Calculated properties

| Formula | Method | Computed minimum direct band gap [eV] |
|---|---|---|
| hexagonal antiperovskite Ba3NBi | HSE06 | 1.240 |